{"compound": "intermetallic ZrCu6Ga6", "space_group": "C2/m, no. 12", "system": "neutral gallium-on-copper antisite (site 1 of 2), 26-site supercell", "method": "r2SCAN meta-GGA", "mean outward relaxation of the nearest neighbours around the defect [angstrom]": 0.055, "greatest distance moved by any host atom [angstrom]": 0.163}
{"compound": "lead tin selenide Pb5Sn2Se7", "space_group": "P-1, no. 2", "system": "neutral lead-on-selenium antisite (next to 4 Pb and 2 Sn), 28-site supercell", "method": "DFT (PBEsol)", "mean outward relaxation of the nearest neighbours around the defect [angstrom]": 0.059, "greatest distance moved by any host atom [angstrom]": 0.082}
{"compound": "ordered In0.2Ga0.2Al0.6N", "space_group": "Cm, no. 8", "system": "neutral nitrogen-site vacancy (next to 2 Al and 2 Ga), 30-site supercell", "method": "r2SCAN meta-GGA", "mean outward relaxation of the nearest neighbours around the defect [angstrom]": -0.021, "greatest distance moved by any host atom [angstrom]": 0.090}
{"compound": "intermetallic FePtPd3Ni3", "space_group": "P-4m2, no. 115", "system": "neutral platinum-on-palladium antisite (next to 2 Fe, 6 Ni, 2 Pd and 2 Pt), 32-site supercell", "method": "r2SCAN meta-GGA", "mean outward relaxation of the nearest neighbours around the defect [angstrom]": -0.003, "greatest distance moved by any host atom [angstrom]": 0.015}
{"compound": "Cd6SSeTe4", "space_group": "P3m1, no. 156", "system": "neutral selenium-on-tellurium antisite (site 1 of 4), 36-site supercell", "method": "r2SCAN meta-GGA", "mean outward relaxation of the nearest neighbours around the defect [angstrom]": -0.139, "greatest distance moved by any host atom [angstrom]": 0.142}
{"compound": "YbBi2O4I", "space_group": "P4/mmm", "system": "neutral I-on-Bi antisite, 32-atom cell", "method": "r2SCAN meta-GGA", "mean outward relaxation of the nearest neighbours around the defect [angstrom]": -0.212, "greatest distance moved by any host atom [angstrom]": 0.215}
{"compound": "hexagonal Laves phase WBe2", "system": "neutral tungsten-site vacancy, 36-site supercell", "method": "r2SCAN meta-GGA", "mean outward relaxation of the nearest neighbours around the defect [angstrom]": 0.024, "greatest distance moved by any host atom [angstrom]": 0.102}
{"compound": "Sc4CSb2", "space_group": "I4/mmm, no. 139", "system": "neutral scandium-site vacancy (14-fold site), 35-site supercell", "method": "r2SCAN meta-GGA", "remark": "doubtful: a label or description may not fit the structure that was computed", "mean outward relaxation of the nearest neighbours around the defect [angstrom]": 0.035}
{"compound": "BiSBr", "space_group": "P21/m, no. 11", "system": "neutral bismuth-site vacancy, 24-site supercell", "method": "r²SCAN+D3(BJ)", "mean outward relaxation of the nearest neighbours around the defect [angstrom]": -0.357, "greatest distance moved by any host atom [angstrom]": 2.315}
{"compound": "titanium vanadium oxide Ti4VO8", "space_group": "C2/m, no. 12", "system": "neutral titanium-site vacancy (site 3 of 3), 26-site supercell", "method": "r2SCAN meta-GGA", "mean outward relaxation of the nearest neighbours around the defect [angstrom]": 0.092, "greatest distance moved by any host atom [angstrom]": 0.399}
{"compound": "ordered CdS0.25Se0.75", "space_group": "Pmm2, no. 25", "system": "neutral sulfur-on-selenium antisite (site 2 of 2), 32-site supercell", "method": "r2SCAN meta-GGA", "mean outward relaxation of the nearest neighbours around the defect [angstrom]": -0.087, "greatest distance moved by any host atom [angstrom]": 0.089}
{"compound": "niobium gallium carbide Nb2GaC", "space_group": "R3m, no. 160", "system": "neutral carbon-site vacancy, 28-site supercell", "method": "r2SCAN meta-GGA", "mean outward relaxation of the nearest neighbours around the defect [angstrom]": -0.007, "greatest distance moved by any host atom [angstrom]": 0.045}
{"compound": "Mg2Y3Sc", "space_group": "P4/mmm", "system": "neutral Sc-on-Mg antisite, 54-atom cell", "method": "r2SCAN meta-GGA", "remark": "doubtful: the result may have an error that comes from the set-up or the analysis", "mean outward relaxation of the nearest neighbours around the defect [angstrom]": -0.021}
{"compound": "Sc3Bi2Se", "space_group": "C2/m", "system": "neutral Se vacancy, 36-atom cell", "method": "r2SCAN meta-GGA", "mean outward relaxation of the nearest neighbours around the defect [angstrom]": 0.081, "greatest distance moved by any host atom [angstrom]": 0.109}
{"compound": "intermetallic Sc3ZrGa12", "space_group": "P4/mmm, no. 123", "system": "neutral gallium-site vacancy (site 3 of 5), 32-site supercell", "method": "r2SCAN meta-GGA", "mean outward relaxation of the nearest neighbours around the defect [angstrom]": -0.049, "greatest distance moved by any host atom [angstrom]": 0.171}
{"compound": "intermetallic Zr2PdNi3In2", "space_group": "P-4m2, no. 115", "system": "neutral nickel-site vacancy (site 3 of 3), 32-site supercell", "method": "r2SCAN meta-GGA", "mean outward relaxation of the nearest neighbours around the defect [angstrom]": -0.010, "greatest distance moved by any host atom [angstrom]": 0.028}
{"compound": "lithium lutetium nickel germanide LiLuNiGe", "space_group": "F-43m, no. 216", "system": "neutral lithium-site vacancy, 32-site supercell", "method": "r2SCAN meta-GGA", "mean outward relaxation of the nearest neighbours around the defect [angstrom]": -0.081, "greatest distance moved by any host atom [angstrom]": 0.205}
{"compound": "ordered W0.5Mo0.5Ge2", "space_group": "Cmmm, no. 65", "system": "neutral germanium-site vacancy (next to 5 Ge, 3 Mo and 2 W), 36-site supercell", "method": "r2SCAN meta-GGA", "mean outward relaxation of the nearest neighbours around the defect [angstrom]": -0.049, "greatest distance moved by any host atom [angstrom]": 0.271}
{"compound": "NbWMo14", "space_group": "P4/mmm", "system": "neutral Nb-on-Mo antisite (site 2 of 5), 32-atom cell", "method": "r2SCAN meta-GGA", "mean outward relaxation of the nearest neighbours around the defect [angstrom]": 0.020, "greatest distance moved by any host atom [angstrom]": 0.020}
{"compound": "Sc9ZrAl2", "space_group": "P4/mmm", "system": "neutral Al-on-Sc antisite (site 1 of 4), 24-atom cell", "method": "r2SCAN meta-GGA", "mean outward relaxation of the nearest neighbours around the defect [angstrom]": -0.044, "greatest distance moved by any host atom [angstrom]": 0.067}
{"compound": "intermetallic BaPtIn3", "space_group": "P4/nmm, no. 129", "system": "neutral indium-site vacancy (next to 4 Pt), 30-site supercell", "method": "r2SCAN meta-GGA", "mean outward relaxation of the nearest neighbours around the defect [angstrom]": 0.091, "greatest distance moved by any host atom [angstrom]": 0.157}
{"compound": "NaBaBO3", "space_group": "C2/m", "system": "neutral Ba vacancy, 48-atom cell", "method": "r2SCAN meta-GGA", "mean outward relaxation of the nearest neighbours around the defect [angstrom]": 0.051, "greatest distance moved by any host atom [angstrom]": 0.291}
{"compound": "rubidium thallium sulfide RbTlS", "space_group": "C2/m, no. 12", "system": "neutral thallium-site vacancy, 36-site supercell", "method": "r2SCAN meta-GGA", "mean outward relaxation of the nearest neighbours around the defect [angstrom]": 0.111, "greatest distance moved by any host atom [angstrom]": 0.636}
{"compound": "ZrTaIr6", "space_group": "P4/mmm", "system": "neutral Ta vacancy, 32-atom cell", "method": "r2SCAN meta-GGA", "mean outward relaxation of the nearest neighbours around the defect [angstrom]": -0.038, "greatest distance moved by any host atom [angstrom]": 0.039}
{"compound": "Eu3B2O6", "space_group": "R-3c, no. 167", "system": "neutral europium-site vacancy, 44-site supercell", "method": "DFT (PBEsol)", "mean outward relaxation of the nearest neighbours around the defect [angstrom]": 0.177, "greatest distance moved by any host atom [angstrom]": 0.396}
{"compound": "platinum germanide Pt7Ge", "space_group": "Fm-3m, no. 225", "system": "neutral germanium-site vacancy, 32-site supercell", "method": "r2SCAN meta-GGA", "mean outward relaxation of the nearest neighbours around the defect [angstrom]": -0.047, "greatest distance moved by any host atom [angstrom]": 0.047}
{"compound": "SnZnO2", "space_group": "P-1", "system": "neutral Sn vacancy (4-fold site), 32-atom cell", "method": "HSE06 hybrid DFT", "mean outward relaxation of the nearest neighbours around the defect [angstrom]": 0.260, "greatest distance moved by any host atom [angstrom]": 0.755}
{"compound": "cerium iron boride Ce5Fe2B6", "space_group": "R-3m, no. 166", "system": "neutral cerium-site vacancy (17-fold site), 52-site supercell", "method": "r2SCAN meta-GGA", "remark": "doubtful: this method may have relaxed the cell to another structure than the given one", "mean outward relaxation of the nearest neighbours around the defect [angstrom]": -0.043, "greatest distance moved by any host atom [angstrom]": 0.167}
{"compound": "CaLa2In9", "space_group": "P4/mmm", "system": "neutral La vacancy, 24-atom cell", "method": "r2SCAN meta-GGA", "mean outward relaxation of the nearest neighbours around the defect [angstrom]": -0.119, "greatest distance moved by any host atom [angstrom]": 0.202}
{"compound": "NbTi5C2N4", "space_group": "P3m1, no. 156", "system": "neutral titanium-site vacancy (site 3 of 5), 48-site supercell", "method": "r2SCAN meta-GGA", "mean outward relaxation of the nearest neighbours around the defect [angstrom]": 0.076, "greatest distance moved by any host atom [angstrom]": 0.146}
{"compound": "LaSrPSe", "space_group": "R3m, no. 160", "system": "neutral selenium-on-phosphorus antisite, 28-site supercell", "method": "r2SCAN meta-GGA", "mean outward relaxation of the nearest neighbours around the defect [angstrom]": 0.084, "greatest distance moved by any host atom [angstrom]": 0.105}
{"compound": "Ba3CaSe4", "space_group": "P4/mmm", "system": "neutral Se vacancy (next to 2 Ba and 4 Ca), 32-atom cell", "method": "r2SCAN meta-GGA", "mean outward relaxation of the nearest neighbours around the defect [angstrom]": 0.038, "greatest distance moved by any host atom [angstrom]": 0.181}